Simulation summary

formula & symmetry & case & theory & remark & energy difference ΔE with respect to the R3 arrangement having 50% dissimilar-atom pairs [meV/atom] \\
\hline
ordered In0.5Al1.5O3 & R-3, #148 & R-3 atomic arrangement with 50% mixed pairs & DFT-PBE & - & 22.97 \\
Ga3ScO6 & R32, #155 & - & DFT-PBE & doubtful: it includes the strain energy of another functional's geometry & -0.273 \\
SnSb2O6 & R3, #146 & R3 atomic arrangement with 45% mixed pairs & DFT (LDA) & doubtful: it includes the strain energy of another functional's geometry & -4.540 \\
In3AlO6 & R32 & R3 order with 38% unlike pairs & DFT-r2SCAN & doubtful: it includes the strain energy of another functional's geometry & 3.521 \\